First-principles data

According to r2SCAN, Ni5S8 in F-43m, no. 216 has a nearest-neighbour Ni–S distance of 2.18 Å.